First-principles data

BaNi₂F₆ in Pnma
functional: r²SCAN+U fit to orders
magnon bandwidth from energy mapping: 27 meV
Weiss temperature θ from a fit to spin-configuration energies: -106 K
spin-wave velocity vsw from exchange constants fitted to different magnetic orders: 12.8 km/s
T_N^MF (total-energy mapping): 105 K

RbSbO3 in P3
functional: r2SCAN
density ρ: 5.04 g/cm^3
E_compound − E_competing phases: 29 meV atom⁻¹
cohesive energy per atom: 4.08 eV/atom

CaZrF₆ in R3̄
functional: r²SCAN+rVV10
computed minimum direct band gap: 7.92 eV

Ca2H(BH4)3 in Cm
functional: PBE0
PBE0 band gap: 6.09 eV

NiCu₄Al₈ in R3̄m
functional: r2SCAN
total magnetic moment per atom: 0.00 μ_B/atom

Cu2O3 in R-3c
functional: PBE
total magnetic moment per atom: 0.00 μ_B/atom

ZnCo₂MnO₄ in Pm
functional: r²SCAN+U+rVV10
atomic volume: 12.1 A^3/atom

SrPbHf₂O₆ in R3
functional: DD-r²SCANH with spin-orbit coupling
DD-r2SCANH minimum direct gap minus fundamental gap: 0.11 eV

ordered NaZnAs₀.₅P₀.₅ in P4mm
functional: r²SCANh
computed minimum direct band gap: 1.57 eV
density ρ: 4.04 g/cm^3
E_compound − E_competing phases: 11 meV atom⁻¹

LiMgMn₂Te₄ in I4̄
functional: r²SCANh
heat of formation: -0.78 eV/atom

Sr₂LaGaS₅ in Fmmm
functional: r2SCAN
heat of formation: -2.00 eV/atom

CsMoCl3 in C2/c
functional: r²SCAN+U
atomic volume: 31.7 A^3/atom

Sr2ReTcO6 in P21/c
functional: r2SCAN
heat of formation: -2.38 eV/atom

BaAgF4 in I4/mcm
functional: r2SCAN
max. atomic moment: 0.57 μ_B
μ0M: 0.00 T
lowest energy among non-FM spin configurations, referenced to FM: -2 meV per magnetic atom

Cr₄B₆O₁₅ in P2₁
functional: r²SCAN+U
atomic volume: 10.6 A^3/atom

CoAlWO₆ in P312
functional: r2SCAN
total magnetic moment per atom: 0.00 μ_B/atom

KCuF₄ in Cmcm
functional: HSE06
atomic volume: 14.7 A^3/atom

Cs₂RbHgF₅ in Pmm2
functional: r²SCAN, harmonic
r2SCAN frequency of the lowest optical mode at Γ (negative values denote imaginary frequencies): 38 cm⁻¹
highest Γ-point phonon frequency without LO-TO splitting (r2SCAN): 376 cm⁻¹
r2SCAN frequency of the softest cell-doubling mode (imaginary shown as negative): -16 cm⁻¹
softest unstable phonon frequency calculated with the r2SCAN functional (negative, or 0 if there is none): -16 cm⁻¹
phonon cutoff frequency from r2SCAN: 443 cm⁻¹

Nb₉O₁₈I₁₀ in C2/m
functional: r²SCAN+rVV10
computed energy band gap: 0.73 eV

Ta₂W₃C₄ in P6₃/mmc
functional: r2SCAN
atomic volume: 11.4 A^3/atom

Rb₂KP in P6₃/mmc
functional: HSE06
total magnetic moment per atom: 0.00 μ_B/atom

BeB₂O₄ in I4̄2d
functional: PBE
total magnetic moment per atom: 0.00 μ_B/atom

KNi₂(PO₄)₂ in R3̄
functional: r2SCAN
heat of formation: -1.96 eV/atom

Ca₂CdAs₂ in Cmc2₁
functional: HSEsol
heat of formation: -1.06 eV/atom